According to MACE-MPA-0 (machine-learned potential), ZrCuAg in P4/nmm (remark: doubtful: it relaxed to a cell whose proportions differ from the given one's by over 8%; without LO-TO splitting) has a top zone-centre optical mode of 181 cm-1.
At the HSEsol level, barium pernitride in C2/c shows an electronic density of states near the Fermi level (within about 0.2 eV) of 0.390 states/eV per atom.
According to r²SCAN, YAgZn₂ in Fm3̄m has an E_f of -0.30 eV/atom.
At the r²SCAN level, Sr₂Hf₃S₈ in C2/m (P = 6 GPa) shows an a of 13.79 Å, a lattice constant b of 7.300 Å, a lattice parameter c of 6.349 Å, a mass per unit volume of 5.285 g/cm³, a mean NN distance of 2.532 Å and a shortest bond length from S to its first coordination sphere of 2.451 Å.